First-principles data

Task: estimate the DFT-r2SCAN result for orthorhombic Ba3Ag2Au (space group Cmmm, #65).
Answer: average atomic basin volume of barium from Bader analysis 29.2 Å^3, average atomic basin volume of silver from Bader analysis 36.8 Å^3 and average atomic basin volume of gold from Bader analysis 38.0 Å^3

Task: estimate the DFT-r2SCAN result for orthorhombic YMg14Al (space group Amm2, #38).
Answer: bare plasma frequency ω_pl 4.18 eV, rms band velocity at the Fermi level 6.16 ×10⁵ m/s, figure of merit ρ_0λ 19.0 ×10⁻¹⁶ Ω m², lowest free-carrier plasma energy 3.23 eV, maximum plasma energy ħω_p 4.58 eV and ρλ product along the best axis 16.1 ×10⁻¹⁶ Ω m²

Q: What does r2SCAN+rVV10 give for monoclinic C12H14Br2N2Zn (space group C2/c, #15)?
A: The computed minimum direct band gap is 4.31 eV.

Task: estimate the DFT-r2SCAN result for tetragonal HfMn4Pt15 (space group P4/mmm, #123).
Answer: Hf 5d projected DOS at the Fermi level (states/eV per Hf atom) 0.27, Mn 3d projected DOS at the Fermi level (states/eV per Mn atom) 0.19 and Pt 5d projected DOS at the Fermi level (states/eV per Pt atom) 0.75

Q: What does r2SCAN+rVV10 give for orthorhombic NH4N5 (space group Pcca, #54)?
A: The ∂E_g/∂p is 98.9 meV/GPa, the computed change in band gap per unit volumetric strain is -1.86 eV and the bulk modulus is 18.8 GPa.

Task: estimate the DFT-r2SCAN result for Ta2VW (space group Fm-3m).
Answer: total magnetic moment per atom 0.00 μ_B/atom

Q: What does DFT-r2SCAN give for orthorhombic La2Pt8B (space group Amm2, #38)?
A: The bulk modulus B is 178 GPa.

Q: What does DFT-r2SCAN give for CeAgCd2 (space group Fm-3m)?
A: The density of states at the Fermi energy is 0.46 per eV per atom.

Q: What does DFT-r2SCAN give for ScMgCu (space group P-62m)?
A: The Sc 3d projected DOS at the Fermi level (states/eV per Sc atom) is 1.44 and the Cu 3d projected DOS at the Fermi level (states/eV per Cu atom) is 0.086.

Q: What does DFT-r2SCAN give for cubic Ba3Zn4Al4 (space group I-43m, #217)?
A: The average atomic basin volume of barium from Bader analysis is 29.0 Å^3, the average atomic basin volume of zinc from Bader analysis is 28.4 Å^3 and the average atomic basin volume of aluminum from Bader analysis is 19.2 Å^3.

Task: estimate the DFT-HSE06 result for Rb2SrPbF6 (space group Fm-3m).
Answer: computed energy band gap 5.86 eV

Task: estimate the DFT-HSE06 result for triclinic Sb2XeF14 (space group P-1, #2).
Answer: computed minimum direct band gap 4.48 eV, computed SOC-corrected band gap 4.49 eV and computed E_g^dir (with SOC) 4.51 eV